Calculated properties

With B2GP-PLYP-D3(BJ)//ωB97X-D3(BJ), we obtain for the gas-phase dissociative electron attachment e⁻ + SnMe(OMe)2 → SnMe(OMe) + OCH3⁻ (remark: not checked against measurements) a 0 K thermochemical threshold energy of 0.29 eV. Calculations on the initial uptake of SiH4 with no inhibitor on bare Ge(100), with buckled dimers (p(2×2)) versus amorphous SiO2 with 4.1 OH per nm² (precursor at 10 Pa) with transition-state theory on optB88-vdW//r2SCAN+rVV10 (no better than guessing on published processes) (remark: r2SCAN+rVV10 missed its lab check on sticking probabilities; first steps on ideal surfaces, not a film's selectivity; one patch of a glass that a learned potential made; the limits are for a further step that takes 1 s or no time; the slab has a lower form; this approach missed its lab check on selectivity) yield a lower limit of the log10 uptake rate ratio (bare Ge/SiO$_{2}$) at 400 °C of 4.8, a lower limit of the log10 uptake rate ratio (bare Ge/SiO$_{2}$) at 500 °C of 2.8, a lower limit of the log10 uptake rate ratio (bare Ge/SiO$_{2}$) at 600 °C of 1.2, a log₁₀ of the bare Ge to SiO$_{2}$ uptake-rate ratio at 400 °C (upper limit) of 5.8, a log₁₀ of the bare Ge to SiO$_{2}$ uptake-rate ratio at 500 °C (upper limit) of 5.2 and a log₁₀ of the bare Ge to SiO$_{2}$ uptake-rate ratio at 600 °C (upper limit) of 4.8. With r2SCAN-D4//ωB97X-D3(BJ), we obtain for the gas-phase dissociative ionization e⁻ + HfCp2Me2 → HfCp2Me⁺ + CH3 + 2 e⁻ (remark: not checked against measurements) a 0 K thermochemical threshold energy of 8.37 eV. Calculations on the gas-phase silylation TiF4 + Si2H6 → Ti(SiH3)F3 + SiH3F with ωB97X-D3(BJ) yield an internuclear separation of the reacting Ti–F bond in the first reactant of 1.74 Å, a MBO of the reacting Ti–F bond in reactant 1 of 0.98, a Ti partial charge in the first reactant (Hirshfeld scheme) of 0.84 e, a d(Si–Si) of the reacting bond in the second reactant of 2.33 Å, a MBO(Si–Si) for the reacting bond in the second reactant of 0.95 and a Si Hirshfeld charge (reaction site, second reactant) of 0.2 e. Calculations on the dissociative attachment of a free electron to N$_{2}$O (gas phase, products NO⁻ and N) (parent molecule: nitrous oxide) with CCSD(T)//ωB97X-D3(BJ) (remark: not checked against measurements) yield a 0 K thermochemical threshold energy of 4.78 eV. With ωB97X-D3(BJ), we obtain for gaseous GeH3(NiPr2) (name: (diisopropylamino)germane) a zero-point vibrational energy of 5.991 eV. With ωB97M-V/C-PCM//B3LYP-D4, we obtain for HF-induced Si–H bond rupture in SiH$_{3}$-H in aqueous media (3 further explicit waters, etchant at 1 mol/L, associative path) (remark: this method missed its lab check) a Gibbs energy of activation at 25 °C taken as the largest increase from the reactants or any preceding minimum of 94.6 kJ/mol and a log₁₀(k$_{TST}$/s⁻¹) per bond (25 °C, [etchant] = 1 M) of -3.8. Calculations on the reaction Sc(CH3NCH2)(N(CH3)2)* → Sc(N(CH3)2)* + CH3NCH2* on Al/Sc-terminated Al3Sc(111) with rev-vdW-DF2 (remark: this method missed its lab check) yield a barrier height from the adsorbed reactant to the transition state of 1.00 eV. Calculations on the dissociation of GaClI$_{2}$ into GaI$_{2}$ and Cl in the gas phase with r2SCAN-D4//ωB97X-D3(BJ) (remark: not checked against measurements) yield a bond dissociation energy at 0 K of 3.92 eV. With HSE06 ΔSCF on r2SCAN+rVV10 geometries, we obtain for a B atom (in BClHO; bonded to O and Cl, and to O of the surface) of the adsorbed product of the step O-BCl2* + H2O → O-BCl(OH)* + HCl (earlier: BCl3 binds at O-H and loses Cl as HCl) on hydroxylated α-cristobalite SiO$_{2}$(101) (single silanols, 4.9 OH/nm²) (coverage 0.61 per nm²) (remark: its lab check passed, but had no case like this; the product may have lower forms) a B 1s core-level binding energy (CLBE, from the surface's pre-adsorption vacuum level, aligned to one measured peak) of 199.00 eV. Calculations on rutile-structured TiO$_{2}$ with Ti-site co-substitution of 1 Al and 1 Ta per 8-f.u. supercell (lowest arrangement found, (101) film clamped to the lattice of SnO2, space group P1, the ideal rutile cell's axes) with r2SCAN+rVV10 (remark: this method missed its lab check; for one orientation of the dopants; the cell is polar, so this may be a frozen ferroelectric's response; r2SCAN+rVV10 missed a lab check of how strain shifts anatase's soft mode; undoped rutile TiO2 comes out much too soft) yield a soft-mode frequency along the a axis of 35 cm^-1, a wavenumber of the soft transverse optical phonon polarised along b of 35 cm^-1, a c-axis soft-mode frequency of 116 cm^-1, a fraction of the a-axis ionic permittivity due to the soft mode of 0.61, a soft-mode share of the b-axis lattice permittivity of 0.30 and a fraction of the c-axis ionic permittivity due to the soft mode of 0.11. Calculations on CH$_{3}$CH$_{2}$CHCH$_{2}$* -> CH$_{3}$CH$_{2}$CHCH* + H* on PtSi(011) with Si termination, in the b < a < c setting with optB88-vdW//rev-vdW-DF2 (remark: not checked against measurements) yield a reaction energy for separately adsorbed reactants and products of 0.25 eV. Calculations on the gas-phase dissociative ionization e⁻ + IF7 → IF6⁺ + F + 2 e⁻ with PBE0-D3(BJ)//ωB97X-D3(BJ) (remark: not checked against measurements) yield a 0 K thermochemical threshold energy of 11.83 eV. With r2SCAN+rVV10, we obtain for sphalerite-type ZnO with Ca occupying 4.17% of the cation sublattice (stress-free, one quasi-random Zn46Ca2O48 cell) an average effective coordination number of Zn of 4.0, a mean bond length around Zn of 1.968 Å, an average effective coordination number of Ca of 4.0, a mean bond length around Ca of 2.189 Å, an average effective coordination number of O of 3.9 and a mean bond length around O of 1.972 Å. With ωB97X-D3(BJ), we obtain for gaseous SeOF4 (name: tetrafluorooxoselenium) a Se-O internuclear distance of 1.571 Å, a center-to-ligand d$_{min}$(Se–F) of 1.689 Å, a longest Se(center)–F(ligand) distance of 1.719 Å, a smallest ∠(F–Se–F) of 85 degrees, a largest ∠F–Se–F of 162 degrees and a narrowest F–Se–O angle of 99 degrees. With CCSD(T)//ωB97X-D3(BJ), we obtain for gaseous AlHBr (name: bromohydridoaluminium) an adiabatic ionization potential of 7.30 eV. With LAK ΔSCF on r2SCAN geometries, we obtain for a Zn atom (neighbours O at 1.93, 1.97, 1.98 and 2.00 Å; nearest metal Ga at 2.68 Å) in a-In–Ga–Zn–O with cation ratio In:Ga:Zn = 1:3:2 (defect-free, quenched sample 7) (remark: not checked against measurements; a learned potential made the glass) a Zn 2p core-level shift (CLS) from the mean Zn binding energy in the pristine film of -0.27 eV. With RPBE on rescaled rev-vdW-DF2 geometries, we obtain for the C54-TiSi$_{2}$(111) slab with one Rh atom substituted at the Ti site 1.8 Å below its Si-terminated surface (axes a < b < c) (remark: the same calculation in rev-vdW-DF2 missed its lab check on pure metals; the clean surface is partly reconstructed) a ΔE$_{sub}$ (Rh from Rh(s), Ti to Ti(s)) of 0.53 eV and a ΔE$_{seg}$ (this site minus the equivalent site at 4.7 Å depth) of -0.17 eV. Calculations on the gas-phase dissociative ionization e⁻ + Y(vinyl)Cl2 → YCl2⁺ + C2H3 + 2 e⁻ with r2SCAN-D4//ωB97X-D3(BJ) (remark: not checked against measurements) yield a 0 K thermochemical threshold energy of 9.86 eV. Calculations on a free-standing (111) slab of polar orthorhombic (Pca21) Hf$_{0.5}$Zr$_{0.5}$O$_{2}$ with 8 cation layers (polar axis c, Hf and Zr in alternate planes, with 1 × (OH⁻ added on the positive face and H⁺ added on the negative face) per 45 Å² cell) with r2SCAN+rVV10 (remark: not checked against measurements) yield a bulk-normalized polar displacement at the slab center (component along the bulk polarization) of 104 %, a magnitude of the lateral cation–anion polar displacement at the film's mid-thickness of 0.242 Å and a mid-film polar displacement δ$_{z}$ (cations relative to anions, z toward the positive face) of 0.177 Å. With rev-vdW-DF2, we obtain for the dissociation of adsorbed MoOBr into adsorbed MoO and Br on Mo(321) (remark: this method puts whole depositions too far uphill) a reaction energy for separately adsorbed reactants and products of -0.34 eV. Calculations on hydrolytic Si–N scission mediated by aqueous HF in a Si(OH)$_{3}$-NH$_{2}$ cluster representing silicon nitride (3 further explicit waters, etchant at 1 mol/L, associative path) with PBE0-D3(BJ)/SMD//B3LYP-D4 (remark: this method missed its lab check; the change with temperature is unreliable; another path, with a much lower barrier, may be taken instead; ωB97M-V's Si-N barriers are far below those from measured etch rates) yield a log₁₀(k$_{TST}$/s⁻¹) per bond (80 °C, [etchant] = 1 M) of 9.0. Calculations on an O atom (bonded to 2 In and 1 Zn; 3.29 Å from the defect) at interstitial H (charge -1; as a hydroxyl; nearest metals Zn at 2.5 Å, In at 2.5 Å, In at 2.6 Å, Zn at 2.6 Å and In at 3.6 Å) in low-density non-crystalline InGaZnO$_{4}$ (mass density 5.24 g/cm³) with r2SCAN (remark: not checked against measurements; a learned potential made the glass; metals trap two of the electrons, and in HSE06 such forms are almost never as stable as charge +1; includes a lasting rearrangement of the glass; without the cell's charged background, about 0.2 eV higher per unit of positive charge; with the core hole its sign may differ) yield an O 1s XPS binding energy shift (initial-state approximation) referenced to the mean of all O sites in the defect-free film of -0.13 eV and an initial-state oxygen 1s core-electron binding energy minus that of the same atom without the defect of 0.10 eV. Calculations on *SiI$_{3}$CH$_{3}$ → *CH$_{3}$ + *SiI$_{3}$ on the Si-terminated (112) facet of tetragonal-phase WSi$_{2}$ with r2SCAN+rVV10//rev-vdW-DF2 (remark: not checked against measurements) yield a reaction energy for separately adsorbed reactants and products of -1.45 eV. With CCSD(T)//ωB97X-D3(BJ), we obtain for gaseous GaBr3 (name: gallium tribromide) (remark: not checked against measurements) an adiabatic ionization potential of 10.47 eV, a vertical electron affinity (VEA) of 0.70 eV, an electron affinity E(optimized neutral) − E(optimized anion) of 1.98 eV and a VDE (anion) of 3.15 eV. Calculations on AlN(0001), with NH2 on three in four of the top Al atoms and NH3 on the rest with r2SCAN+rVV10 (remark: the slab has an unscreened polarization field; a thin slab's edges, which may be those of its other face) yield an E$_{VBM}$ vs. vacuum level of -5.17 eV. Calculations on the gas-phase DEA reaction RuOCl$_{4}$ + e⁻ → RuOCl$_{3}$ + Cl⁻ with PBE0-D3(BJ)//ωB97X-D3(BJ) (remark: not checked against measurements) yield a 0 K thermochemical threshold energy of -2.01 eV. With HSE06, we obtain for N_O in amorphous In-Ga-Zn-O (In:Ga:Zn = 1:2:1) (at an O site originally bonded to Ga at 1.85 Å, Zn at 1.94 Å, In at 2.27 Å) (remark: a learned potential made the glass; not checked against measurements, and a related check on crystals missed; one site in one model) a ΔE for filling V_O with ½N$_{2}$ (q = 0 → -1, E$_{F}$ = E$_{CBM}$, negative if favorable) of 0.41 eV and a ΔE for filling V_O with ½N$_{2}$ (q = +2 → -1, E$_{F}$ = E$_{CBM}$, negative if favorable) of -0.75 eV. With PBE0-D3(BJ)//ωB97X-D3(BJ), we obtain for the post-reaction complex for the gas-phase ligand metathesis MoCl$_{4}$ + SiH$_{2}$I$_{2}$ → MoCl$_{3}$I + SiH$_{2}$ClI (triplet) (remark: not checked against measurements) a H(298 K) − ΣH(free reactants, 298 K) of -31.9 kJ/mol. With harmonic transition-state theory on r2SCAN+rVV10//rev-vdW-DF2, we obtain for the conversion of adsorbed Al(CH3)2 and adsorbed RuF5 into adsorbed Al(CH3)2F and adsorbed RuF4 on Al-terminated RuAl(100) (remark: the same calculation in rev-vdW-DF2 missed its lab check on barriers; a lower minimum lies just before the saddle) a lg(k$_{f}$/s⁻¹) at 200 °C, site-normalised, unit coverages of 9.4, a lg(k$_{f}$/s⁻¹) at 300 °C, site-normalised, unit coverages of 10.1 and a lg(k$_{f}$/s⁻¹) at 400 °C, site-normalised, unit coverages of 10.6. Calculations on the reaction TiCl4* + Si* → TiCl3* + SiCl* on Si-terminated TiSi(210) (axes b < c < a) with harmonic transition-state theory on RPBE//rev-vdW-DF2 (remark: a lower minimum lies just before the saddle) yield a lg(k$_{f}$/s⁻¹) at 200 °C, site-normalised, unit coverages of 2.7, a lg(k$_{f}$/s⁻¹) at 300 °C, site-normalised, unit coverages of 4.4 and a lg(k$_{f}$/s⁻¹) at 400 °C, site-normalised, unit coverages of 5.6. With r2SCAN+rVV10//rev-vdW-DF2, we obtain for CH$_{3}$C(CH$_{2}$)CH$_{3}$/Ru(10$\bar{1}$1) (remark: the same calculation in rev-vdW-DF2 missed its lab check) an energy of adsorption (negative = exothermic) of -1.88 eV and a formation energy ΔE$_{f}$ with respect to gaseous CH$_{4}$ and H$_{2}$ of 1.82 eV.